Formula & System & Functional & Remark & Highest filled level relative to the wurtzite phase's (aligned at the anions) [eV] & Lowest empty level relative to the wurtzite phase's (aligned at the anions) [eV] \\
\hline
layered hexagonal phase of AlN with a chromium cation fraction of 33.3%, constrained to stay flat & no applied stress, one SQS realization with cell contents Al$_{32}$Cr$_{16}$N$_{48}$ & HSE06 on r2SCAN+rVV10 geometries & not checked against measurements; an electronic state is unsure & -0.58 & 0.29 \\